First-principles data

- Hg3HfSe2Cl6 in P21/c, monoclinic: r2SCAN+rVV10 electron mass within layers 0.86 m_e, electron density of states mass 1.5 m_e, effective density of conduction states at 300 K 4.5e+19 per cm³, distance to the next conduction band 0.00 eV, hole mass 2.6 m_e, hole mass within layers 5.3 m_e
- C24H16Cu4N30 in P-1, triclinic: r2SCAN+rVV10 electron mass within layers 25 m_e, electron density of states mass 9.7 m_e, effective density of conduction states at 300 K 7.5e+20 per cm³, distance to the next conduction band of its spin 0.00 eV, distance to the conduction bottom of the other spin 0.26 eV, hole mass 32 m_e
- BiSbI6 in C2, monoclinic: r2SCAN+rVV10 electron mass within layers 0.70 m_e, electron density of states mass 1.6 m_e, effective density of conduction states at 300 K 5.1e+19 per cm³, distance to the next conduction band 0.09 eV, hole mass 1.6 m_e, hole mass within layers 1.7 m_e
- orthorhombic BiSbSe3 in Pnma: r2SCAN+rVV10 electron mass within layers 0.56 m_e, electron density of states mass 0.44 m_e, effective density of conduction states at 300 K 7.4e+18 per cm³, distance to the next conduction band 0.29 eV, hole mass 1.4 m_e, hole mass within layers 1.1 m_e
- B2S2O9 in C2, monoclinic: r2SCAN+rVV10 electron mass within layers 0.63 m_e, electron density of states mass 0.64 m_e, effective density of conduction states at 300 K 1.3e+19 per cm³, distance to the next conduction band 0.84 eV, hole mass 3.8 m_e, hole mass within layers 4.9 m_e
- Li2Pb2O3 in P21/c: r2SCAN+rVV10 electron mass within layers 0.60 m_e, electron density of states mass 1.3 m_e, effective density of conduction states at 300 K 3.5e+19 per cm³, distance to the next conduction band 0.00 eV, hole mass 2.1 m_e, hole mass within layers 4.0 m_e
- darapskite (Na3(NO3)(SO4)·H2O): r2SCAN+rVV10 electron mass within layers 5.5 m_e, electron density of states mass 12 m_e, effective density of conduction states at 300 K 1e+21 per cm³, distance to the next conduction band 0.00 eV, hole mass 29 m_e, hole mass within layers 20 m_e
- Na(H2SO4)3(HSO4) in P1, triclinic: r2SCAN+rVV10 electron mass within layers 0.58 m_e, electron density of states mass 0.56 m_e, effective density of conduction states at 300 K 1.1e+19 per cm³, distance to the next conduction band 1.62 eV, hole density of states mass 23 m_e, effective density of valence states at 300 K 2.7e+21 per cm³
- Au2SnS3 in Cmc21, orthorhombic: r2SCAN+rVV10 electron mass within layers 0.44 m_e, electron density of states mass 0.93 m_e, effective density of conduction states at 300 K 2.3e+19 per cm³, distance to the next conduction band 0.21 eV, hole mass 0.87 m_e, hole mass within layers 0.86 m_e
- Tl2FeCl2F2 in C2/m: r2SCAN+U+rVV10 electron mass within layers 0.40 m_e, electron density of states mass 0.68 m_e, effective density of conduction states at 300 K 1.4e+19 per cm³, distance to the next conduction band of its spin 0.63 eV, hole mass 27 m_e, hole mass within layers 18 m_e
- Ra(H2PO2)2 in Ccce, orthorhombic: r2SCAN+rVV10 electron mass within layers 0.69 m_e, electron density of states mass 0.64 m_e, effective density of conduction states at 300 K 1.3e+19 per cm³, distance to the next conduction band 1.06 eV, hole mass 1.6 m_e, hole mass within layers 1.6 m_e
- YPSe3S in P-1, triclinic: r2SCAN+rVV10 electron mass within layers 0.61 m_e, electron density of states mass 1.6 m_e, effective density of conduction states at 300 K 5.2e+19 per cm³, distance to the next conduction band 0.60 eV, hole mass 2.1 m_e, hole mass within layers 1.9 m_e
- InSn(BF4)F2 in C2: r2SCAN+rVV10 electron mass within layers 1.1 m_e, electron density of states mass 1.9 m_e, effective density of conduction states at 300 K 6.5e+19 per cm³, distance to the next conduction band 0.97 eV, hole mass 1.0 m_e, hole mass within layers 2.5 m_e
- KTl2SeF in P21/m, monoclinic: r2SCAN+rVV10 electron mass within layers 0.37 m_e, electron density of states mass 0.82 m_e, effective density of conduction states at 300 K 1.9e+19 per cm³, distance to the next conduction band 0.50 eV, hole mass 1.5 m_e, hole mass within layers 1.2 m_e
- Pt2RhO6 in C2/m, monoclinic: r2SCAN+rVV10 electron mass within layers 3.0 m_e, electron density of states mass 4.6 m_e, effective density of conduction states at 300 K 2.4e+20 per cm³, distance to the next conduction band of its spin 1.62 eV, hole mass 1.7 m_e, hole mass within layers 1.3 m_e
- NaSbP2S6 in P21/c, monoclinic: r2SCAN electron mass within layers 0.89 m_e, electron density of states mass 2.4 m_e, effective density of conduction states at 300 K 9.1e+19 per cm³, distance to the next conduction band 0.05 eV, hole mass 2.3 m_e, hole mass within layers 2.0 m_e
- RhI3 in C2/m: r2SCAN+rVV10 electron mass within layers 2.3 m_e, electron density of states mass 3.4 m_e, effective density of conduction states at 300 K 1.6e+20 per cm³, distance to the next conduction band 0.07 eV, hole mass 3.3 m_e, hole mass within layers 4.0 m_e
- chromium thiophosphate in C2/m, monoclinic: r2SCAN+rVV10 electron mass within layers 1.2 m_e, electron density of states mass 2.7 m_e, effective density of conduction states at 300 K 1.1e+20 per cm³, distance to the next conduction band of its spin 0.15 eV, hole mass 0.62 m_e, hole mass within layers 0.43 m_e
- EuAl2Br8 in P2/c: r2SCAN+rVV10 electron mass within layers 0.37 m_e, electron density of states mass 0.31 m_e, effective density of conduction states at 300 K 4.3e+18 per cm³, distance to the next conduction band of its spin 0.44 eV, distance to the conduction bottom of the other spin 0.14 eV, hole density of states mass 38 m_e
- NaMnCl4 in C2/c, monoclinic: r2SCAN+U+rVV10 electron mass within layers 6.5 m_e, electron density of states mass 6.5 m_e, effective density of conduction states at 300 K 4.1e+20 per cm³, distance to the next conduction band of its spin 0.00 eV, hole mass 5.3 m_e, hole mass within layers 5.7 m_e
- SnSiSe3 in P21/c, monoclinic: r2SCAN+rVV10 electron mass within layers 0.60 m_e, electron density of states mass 1.8 m_e, effective density of conduction states at 300 K 5.9e+19 per cm³, distance to the next conduction band 0.01 eV, hole mass 0.85 m_e, hole mass within layers 0.62 m_e
- ordered NbTe0.5S1.5 in Pm, monoclinic: r2SCAN+rVV10 electron mass within layers 2.0 m_e, electron density of states mass 6.6 m_e, effective density of conduction states at 300 K 4.3e+20 per cm³, distance to the next conduction band of its spin 0.00 eV, hole mass 4.2 m_e, hole mass within layers 3.0 m_e
- Li2(N2H4)(BH4)2 in P212121: r2SCAN+rVV10 electron mass within layers 1.6 m_e, electron density of states mass 3.5 m_e, effective density of conduction states at 300 K 1.6e+20 per cm³, distance to the next conduction band 0.00 eV, hole mass 16 m_e, hole mass within layers 15 m_e
- FePtCl6 in C2/c, monoclinic: r2SCAN+U+rVV10 electron mass within layers 7.0 m_e, electron density of states mass 9.4 m_e, effective density of conduction states at 300 K 7.2e+20 per cm³, distance to the next conduction band of its spin 0.00 eV, hole mass 45 m_e, hole mass within layers 31 m_e
- Sb2OTe2 in C2/m, monoclinic: r2SCAN+rVV10 electron mass within layers 0.91 m_e, electron density of states mass 1.2 m_e, effective density of conduction states at 300 K 3.2e+19 per cm³, distance to the next conduction band 0.69 eV, hole mass 0.51 m_e, hole mass within layers 0.39 m_e
- ScVO2Cl2 in Pmm2, orthorhombic: r2SCAN+U+rVV10 electron mass within layers 2.3 m_e, electron density of states mass 5.1 m_e, effective density of conduction states at 300 K 2.9e+20 per cm³, distance to the next conduction band of its spin 0.92 eV, hole mass 5.7 m_e, hole mass within layers 3.9 m_e
- YI2Cl in C2/m, monoclinic: r2SCAN+rVV10 electron mass within layers 1.3 m_e, electron density of states mass 2.9 m_e, effective density of conduction states at 300 K 1.3e+20 per cm³, distance to the next conduction band 0.04 eV, hole mass 1.2 m_e, hole mass within layers 1.4 m_e
- Pr4O3Br4 in Pmm2, orthorhombic: r2SCAN electron mass within layers 1.5 m_e, electron density of states mass 1.2 m_e, effective density of conduction states at 300 K 3.3e+19 per cm³, distance to the next conduction band 0.78 eV, hole mass 6.1 m_e, hole mass within layers 4.3 m_e
- MgPSeS2 in C2/m, monoclinic: r2SCAN+rVV10 electron mass within layers 0.45 m_e, electron density of states mass 1.4 m_e, effective density of conduction states at 300 K 4.2e+19 per cm³, distance to the next conduction band 0.12 eV, hole mass 1.0 m_e, hole mass within layers 0.71 m_e
- C9H10NO12Pr in P-1, triclinic: r2SCAN+rVV10 electron mass within layers 4.7 m_e, electron density of states mass 6.2 m_e, effective density of conduction states at 300 K 3.9e+20 per cm³, distance to the next conduction band 0.17 eV, hole mass 12 m_e, hole mass within layers 8.4 m_e
- PbAuF5 in C2/c, monoclinic: r2SCAN+rVV10 electron mass within layers 1.6 m_e, electron density of states mass 2.1 m_e, effective density of conduction states at 300 K 7.5e+19 per cm³, distance to the next conduction band 0.43 eV, hole mass 2.3 m_e, hole mass within layers 2.1 m_e
- TaS2Br in Cmcm: r2SCAN+rVV10 electron mass within layers 0.50 m_e, electron density of states mass 1.9 m_e, effective density of conduction states at 300 K 6.5e+19 per cm³, distance to the next conduction band 0.13 eV, hole mass 0.44 m_e, hole mass within layers 0.36 m_e